HSE predicts that K3NiO2 (P42/mnm) has a calculated E_gap of 2.68 eV.
GGA-PBEsol gives the (110) surface plane of ordered Sr₀.₈Ca₀.₂Te (I4/mmm, no. 139) (d_slab = 6.6 Å) a calculated Eg^dir of 1.938 eV.
GGA-PBEsol gives a neutral Se vacancy (site 3 of 3) in Y6ZnSe5 (C2/m) (36-atom cell, from the pure elements) an E_form of 4.22 eV.
vdW-DF-C09 predicts that LiOsF₆ (R3̄, no. 148) (remark: doubtful: it relaxed to a cell whose proportions differ from the given one's by over 8%) has a V/N of 12.1 Å^3/atom.
r²SCAN+rVV10 gives ordered PtS₀.₂₅Se₁.₂₅Te₀.₅ (P3m1, no. 156) a density of states N(E) averaged over approximately EF ± 0.4 eV of 0.290 states/eV per atom.
DD-r²SCANH predicts that a neutral S-site vacancy (V_{S}) (site 6 of 8) in BeCdZn₂S₄ (Cm, no. 8) (32 atoms/cell) has a calculated width of the largest electronic gap close to EF of 2.712 eV and a calculated E_LUMO − E_HOMO of 2.712 eV.
PBEsol+DMFT gives W₂MoVSe₈ (Pmm2, no. 25) a largest lasting magnetic moment of any d shell in the paramagnetic regime of 0.381 Bohr magnetons and an instantaneous d-shell moment (maximum over sites) of 1.844 Bohr magnetons.
HSE predicts that Sb substituting for Si (4-fold site) in Ca2Rh4AlSi3 (C222) (1 in 9) has a substitutional energy of 0.24 eV.
r²SCAN gives ordered In₀.₅Ga₁.₅S₃ (P1, no. 1) a strong-absorption onset (α = 10 μm⁻¹) of 3.487 eV, a reflectance at 589 nm of 20.05 %, a real refractive index (589 nm) of 2.622, an optical extinction coefficient at a wavelength of 589 nm of 0.000, a real refractive index (193 nm) of 2.506 and an optical extinction coefficient at a wavelength of 193 nm of 1.730.
HSE gives PdTl₂F₆ (P3̄m1, no. 164) (remark: doubtful: two programs disagree under PBEsol) a cell parameter along the c axis of 4.988 Å.
LDA gives PdNi7 (R-3m) (remark: doubtful: it includes the strain energy of another functional's geometry) an enthalpy of formation of 0.07 eV atom⁻¹.
PET-OMat-S (machine-learned potential) predicts that the (110) surface plane of ZrIrPdAl (F4̄3m, no. 216) (d_slab = 9.0 Å) has a surface energy σ of 1.33 J/m².
MS-B86bl predicts that a neutral Si-on-Au antisite defect (Si_{Au}) in NpAu₂Si₂ (I4/mmm, no. 139) (25 atoms/cell) has a density of states N(E) averaged over approximately EF ± 0.4 eV of 1.126 states/eV per atom, a DOS spin polarization near EF of 70.52 %, a total spin magnetic moment of the cell of 20.57 Bohr magnetons and a maximum site-projected spin moment of 3.886 Bohr magnetons.
GGA-PBEsol gives the (010) surface of La2CuSn6 (Amm2) (4.5 Å film) (remark: doubtful) a density of states N(E) averaged over approximately EF ± 0.2 eV of 0.646 states/eV per atom.
GGA-PBEsol predicts that rock-salt CsCl (Fm-3m) has a maximum zone-centre phonon frequency ω_max of the modelled cell of 105.9 cm-1.
GGA-PBEsol predicts that the (110) surface of CrCo5Al4 (P4/mmm) (4.0 Å film) has a mean NN distance of 2.376 Å, a slab thickness d between the centres of the outermost atoms of 2.376 Å and a min. internuclear distance of 2.245 Å.
HISS gives substitutional Bi on the S site (Bi_{S}) in Mg₂AgInS₄ (I4̄2m, no. 121) (with 5% bismuth) a calculated width of the largest electronic gap close to EF of 1.443 eV, a calculated E_LUMO − E_HOMO of 1.443 eV, a total spin magnetic moment of the cell of 1 Bohr magnetons and a maximum site-projected spin moment of 0.327 Bohr magnetons.
r²SCAN gives a neutral Ag-on-Mg antisite defect (Ag_{Mg}) in MgAg₂SiS₄ (I4̄2m, no. 121) (32-atom supercell, referenced to the pure elements) an E_form of 3.27 eV.
r²SCAN predicts that Ta₂NbIn₂Se₆ (R32, no. 155) has an enthalpy of formation of -0.82 eV atom⁻¹.
GGA-PBEsol gives the (100) surface plane of BaAuIn₂Si (I4mm, no. 107) (d_slab = 6.9 Å) a calculated E_gap of 0.00 eV.
HSE predicts that Tc substituting for Os in OsHCl6 (C2/m) (1 in 4) has a calculated E_LUMO − E_HOMO of 0.979 eV, a total spin magnetic moment of the cell of 1 Bohr magnetons and a maximum site-projected spin moment of 1.802 Bohr magnetons.
r²SCAN gives the (101̄0) surface plane of LaScPt₂Ge₂ (P3̄m1, no. 164) (d_slab = 3.8 Å) a WF of 4.51 eV.
HSE gives the (11-20) surface of PdCo2NiGe2 (P3m1) (8.0 Å film) (remark: doubtful) a WF of 4.75 eV.
r²SCAN predicts that CaMg₆Zn₆ (P6/mmm, no. 191) has an a-axis lattice constant of 5.386 Å and a cell parameter along the c axis of 9.632 Å.
GGA-PBEsol gives Mn₄Fe₃RuNi₄Ga₄ (P4̄3m, no. 215) a bulk modulus of 210 GPa.
GGA-PBEsol predicts that Al substituting for Ge in Na2In2GeSe6 (Cc) (1 in 4) has a total spin magnetic moment of the cell of 1 Bohr magnetons and a maximum site-projected spin moment of 0.206 Bohr magnetons.
HSE gives ordered In₀.₂Ga₀.₈P (R3m, no. 160) a calculated Eg^dir of 2.052 eV.
GGA-PBEsol predicts that the (101) surface of Fe3B2 (P4/mbm) (6.3 Å film) has a mean NN distance of 1.968 Å, a slab thickness d between the centres of the outermost atoms of 5.529 Å and a min. internuclear distance of 1.776 Å.
WC gives N substituting for O (site 2 of 5) in Y2VO5 (C2/c) (1 in 20) a total spin magnetic moment of the cell of 3 Bohr magnetons and a maximum site-projected spin moment of 0.869 Bohr magnetons.
LDA gives ordered Ta₁.₅Nb₁.₅Mo (R3̄m, no. 166) (remark: doubtful: it includes the strain energy of another functional's geometry) an enthalpy of formation of -0.03 eV atom⁻¹.
r²SCAN gives Pt₂AuCu (P6₃/mmc, no. 194) a V/N of 15.0 Å^3/atom.
LAK gives substitutional Hg on the Zn site (Hg_{Zn}) (site 2 of 2) in Ba₂Zn₂PAsO (Cm, no. 8) (substituted fraction x = 1/8) a calculated width of the largest electronic gap close to EF of 1.137 eV and a calculated E_LUMO − E_HOMO of 1.137 eV.